Calculated properties

r²SCAN run on Ca4SnSe2S3 [Cmcm] finished: density ρ = 3.59 g/cm^3, decomposition energy (negative if stable) = 39 meV/atom, cohesive energy per atom = 4.54 eV per atom
r²SCAN run on FePtSi [Pnma] finished: density ρ = 11.24 g/cm^3, decomposition energy (negative if stable) = 83 meV/atom, cohesive energy per atom = 5.43 eV per atom, electronic density of states at the Fermi level N(E_F) = 0.31 per eV per atom
r²SCAN run on CrCoB [Pnma] finished: density ρ = 7.32 g/cm^3, decomposition energy (negative if stable) = 60 meV/atom, cohesive energy per atom = 5.02 eV per atom, electronic density of states at the Fermi level N(E_F) = 0.48 per eV per atom
r2SCAN+rVV10 run on AgVMoS4 [Cmcm] finished: density ρ = 4.96 g/cm^3, decomposition energy (negative if stable) = 48 meV/atom, cohesive energy per atom = 4.62 eV per atom
r2SCAN+rVV10 run on GeSeS [P21/c] finished: density ρ = 3.95 g/cm^3, decomposition energy (negative if stable) = 7 meV/atom, cohesive energy per atom = 3.62 eV per atom; vs experiment: GeSeS (β): density 3.6 g/cm³ (after shock compression)
r2SCAN+rVV10 run on KBa4C12H8 [P3m1] finished: density ρ = 3.69 g/cm^3, decomposition energy (negative if stable) = 21 meV/atom, cohesive energy per atom = 5.15 eV per atom, electronic density of states at the Fermi level N(E_F) = 0.08 per eV per atom
r²SCAN run on Ba13Ta16O48 [P-6m2] finished: density ρ = 7.76 g/cm^3, decomposition energy (negative if stable) = 137 meV/atom, cohesive energy per atom = 6.85 eV per atom, electronic density of states at the Fermi level N(E_F) = 0.23 per eV per atom
r²SCAN run on La2OsPtAl2 [Pmc2_1] finished: density ρ = 9.30 g/cm^3, decomposition energy (negative if stable) = 37 meV/atom, cohesive energy per atom = 5.56 eV per atom, electronic density of states at the Fermi level N(E_F) = 0.68 per eV per atom
r²SCAN run on Pd2P [Pa-3] finished: density ρ = 8.54 g/cm^3, decomposition energy (negative if stable) = 196 meV/atom, cohesive energy per atom = 4.17 eV per atom, electronic density of states at the Fermi level N(E_F) = 0.57 per eV per atom
r²SCAN run on Y6SnS4 [Cmcm] finished: density ρ = 5.00 g/cm^3, decomposition energy (negative if stable) = 11 meV/atom, cohesive energy per atom = 5.47 eV per atom, electronic density of states at the Fermi level N(E_F) = 0.41 per eV per atom
r2SCAN+rVV10 run on Li2HfCl6 [P-31m] finished: density ρ = 3.54 g/cm^3, decomposition energy (negative if stable) = 27 meV/atom, cohesive energy per atom = 4.13 eV per atom
r²SCAN run on Cu3Se2 [Ia-3d], without spin polarization finished: density ρ = 6.69 g/cm^3, cohesive energy per atom = 3.39 eV per atom, electronic density of states at the Fermi level N(E_F) = 0.719 per eV per atom; vs experiment: Cu3Se2 (umangite, P-421m): density 6.604 g/cm³ (X-ray density)
r2SCAN+rVV10 run on V2Al3C [P63/mmc] finished: density ρ = 4.05 g/cm^3, decomposition energy (negative if stable) = 87 meV/atom, cohesive energy per atom = 5.16 eV per atom, electronic density of states at the Fermi level N(E_F) = 0.54 per eV per atom
r²SCAN run on MoTe2O7 [P2_1/c] finished: density ρ = 4.97 g/cm^3, decomposition energy (negative if stable) = 51 meV/atom, cohesive energy per atom = 4.43 eV per atom
r²SCAN run on AuInS2 [R-3m] finished: density ρ = 6.55 g/cm^3, decomposition energy (negative if stable) = -13 meV/atom, cohesive energy per atom = 3.47 eV per atom
r²SCAN run on DyRh2B2 [I4/mmm] finished: density ρ = 9.56 g/cm^3, decomposition energy (negative if stable) = 41 meV/atom, electronic density of states at the Fermi level N(E_F) = 0.25 per eV per atom
r2SCAN+U run on La2CoSnO6 [P2_1/c] finished: density ρ = 6.97 g/cm^3, decomposition energy (negative if stable) = -5 meV/atom
r²SCAN run on W2AlB2 [Cmmm] finished: density ρ = 12.48 g/cm^3, decomposition energy (negative if stable) = 50 meV/atom, cohesive energy per atom = 6.68 eV per atom, electronic density of states at the Fermi level N(E_F) = 0.31 per eV per atom
r²SCAN run on ZnAl2P2S [Pca2_1] finished: density ρ = 2.92 g/cm^3, decomposition energy (negative if stable) = 7 meV/atom, cohesive energy per atom = 3.89 eV per atom
r2SCAN0 run on KCa23BiZr3O32 [Amm2] finished: density ρ = 3.72 g/cm^3
r²SCAN run on NaSr2Co8Be6Si2 [P4/mmm] finished: density ρ = 4.72 g/cm^3, decomposition energy (negative if stable) = 115 meV/atom, cohesive energy per atom = 4.13 eV per atom, electronic density of states at the Fermi level N(E_F) = 0.53 per eV per atom
r2SCAN+rVV10 run on CaLaAlSiTe2 [R-3m] finished: density ρ = 4.52 g/cm^3, cohesive energy per atom = 4.47 eV per atom
r²SCAN run on Hf5Hg3N3 [P3m1] finished: density ρ = 14.37 g/cm^3, decomposition energy (negative if stable) = 66 meV/atom, cohesive energy per atom = 5.39 eV per atom, electronic density of states at the Fermi level N(E_F) = 0.35 per eV per atom
r2SCAN+rVV10 run on La37Ga36 [Immm] finished: density ρ = 6.11 g/cm^3, decomposition energy (negative if stable) = 41 meV/atom, cohesive energy per atom = 4.28 eV per atom, electronic density of states at the Fermi level N(E_F) = 0.59 per eV per atom
r2SCAN+rVV10 run on Mo2Sb2O11 [R32] finished: density ρ = 4.73 g/cm^3, decomposition energy (negative if stable) = 28 meV/atom, cohesive energy per atom = 5.05 eV per atom
HSE06 run on Ca6La6Ga18GeO6S35 [P1] finished: density ρ = 3.77 g/cm^3
r²SCAN run on SrCaSiO4 [P21/c] finished: density ρ = 4.03 g/cm^3, decomposition energy (negative if stable) = 11 meV/atom, cohesive energy per atom = 6.13 eV per atom; vs experiment: SrCaSiO4 (α'L, Pna21): density 3.946 g/cm³ (X-ray density)
r²SCAN run on eta-carbide-type Ti3Cu3O finished: density ρ = 6.68 g/cm^3, decomposition energy (negative if stable) = 5 meV/atom, cohesive energy per atom = 5.00 eV per atom, electronic density of states at the Fermi level N(E_F) = 0.61 per eV per atom
r²SCAN run on Cu5HgV2O12 [Pnn2] finished: density ρ = 6.85 g/cm^3, decomposition energy (negative if stable) = 95 meV/atom, cohesive energy per atom = 4.39 eV per atom
r²SCAN run on Cs6RhPd23Te12 [Cm] finished: density ρ = 7.63 g/cm^3, decomposition energy (negative if stable) = 37 meV/atom, cohesive energy per atom = 3.60 eV per atom, electronic density of states at the Fermi level N(E_F) = 0.47 per eV per atom
r2SCAN+D4 run on 3R-WS2 finished: density ρ = 7.53 g/cm^3, decomposition energy (negative if stable) = -673 meV/atom; vs experiment: density 7.73 g/cm³ (3R)
r²SCAN run on TlMg4Te30O65 [P1] finished: density ρ = 5.81 g/cm^3, decomposition energy (negative if stable) = 13 meV/atom, cohesive energy per atom = 3.84 eV per atom